Simulation summary

## K<sub>3</sub>ClBr<sub>2</sub> (P-3m1)
HSE06 results
calculated band gap: 5.62 eV

## Ta<sub>5</sub>Ti<sub>3</sub> (Im-3m)
HSE06 results
calculated band gap: 0.00 eV